Simulation summary

Compound & Symmetry & System & Functional & Remark & Result \\
\hline
WMoN2 & Imm2 & -1% uniaxial strain along [100] & PBEsol & doubtful: the average over energy may be far from the value at the Fermi level itself, and can even change the other way & density of states within about 0.2 eV of the Fermi energy 0.422 states/eV per atom \\
KMgHBr$_2$ & Pmmm, #47 & - & GW (G₀W₀@PBE) & - & calculated smallest valence-to-conduction band gap at the same k-point 6.632 eV \\